crystal  symmetry  system  functional  result
Cl6CsLaNa2  R3, No. 146  -  r2SCAN meta-GGA  lowest optical phonon at the zone centre (negative if imaginary) 41.56 cm⁻¹; mean electronic relative permittivity 2.567; long-wavelength refractive index (mean over directions) 1.602; birefringence (extraordinary less ordinary index) -0.014
CsK2P  Fm-3m, No. 225  -  DFT-LDA  lowest optical phonon at the zone centre (negative if imaginary) 75.41 cm⁻¹
La2PtSn3  Imm2  -  r2SCAN meta-GGA  lowest optical phonon at the zone centre (negative if imaginary) -49.21 cm⁻¹
GaInO3 II  -  (11-20)-plane biaxial strain: -0.8%  r2SCAN meta-GGA  lowest optical phonon at the zone centre (negative if imaginary) 58.87 cm⁻¹; mean lattice thermal conductivity at 300 K 25.29 W/(m K); lattice thermal conductivity across the c axis at 300 K 25.98 W/(m K); lattice thermal conductivity along the c axis at 300 K 23.92 W/(m K); mean lattice thermal conductivity at 300 K with a single isotope of each element 25.41 W/(m K)